Computed values

r²SCAN+U gives Fe5F14 (Cmmm) a heat of formation of -2.57 eV per atom.

r²SCAN+rVV10 gives Na₂ScInBr₆ (C2/m) a heat of formation of -1.58 eV per atom.

r²SCAN+U+rVV10 predicts that Rb3CoO3I (P63/m) has a heat of formation of -1.45 eV per atom.

When CuP2 (P21/c) is measured, the formation enthalpy is -29 kcal/mol (298 K). r²SCAN predicts that CuP2 (P21/c) has a heat of formation of -0.17 eV per atom.

r²SCAN+rVV10 gives K₂NbClF₆ (Fmm2) a heat of formation of -3.17 eV per atom.

r²SCAN predicts that Ra3MoO6 (C2/m) has a heat of formation of -2.66 eV per atom.

r²SCAN gives LiCo₃Rh₄ (P4/mmm) a heat of formation of -0.06 eV per atom.

r²SCAN+rVV10 predicts that Cu2BeSiTe4 (I-42m) has a heat of formation of -0.17 eV per atom.

HSE06+D3 predicts that SrIF (P4/nmm) has a heat of formation of -3.10 eV per atom.

r²SCAN predicts that CsTi2Se2 (I4/mmm) has a heat of formation of -1.13 eV per atom.

Measurements on FeF2 (P42/mnm) find a formation enthalpy of -711.3 kJ/mol (298 K). r²SCAN+U+rVV10 gives FeF₂ (C2/m) a heat of formation of -2.49 eV per atom.

In the lab, LaNi (Cmcm) shows a formation enthalpy of -49.6 kJ/mol, or -0.257 eV/atom (CrB type). r²SCAN predicts that LaNi (Cmcm) has a heat of formation of -0.26 eV per atom.